First-principles data

compound  space group  case  functional  result
HgW₃  Pm3̄n, cubic  with the lattice vectors of Ta₃Hg  DFT-LDA  density of states within about 0.2 eV of the Fermi level 0.437 states/eV per atom
ZnCa₄O₅  I4, tetragonal  applied [001]–[110] shear of +5.4%  HSE06 hybrid DFT  mean distance to the nearest neighbour 2.241 Å; shortest distance from Zn to its first shell of neighbours 2.048 Å; longest distance from Zn to its first shell of neighbours 2.293 Å
Al₂Pd  Fm3̄m, cubic  applied [110]–[001] shear of +6.75%  HSE12  computed band gap 0.00 eV
In₆NP₂As₃  P3m1, trigonal  ε_biax = +2% in the (0001) plane  GFN1-xTB (tight binding)  energy relative to the unstrained cell 5.733 meV/atom; mean in-plane stress, positive in tension 1.819 GPa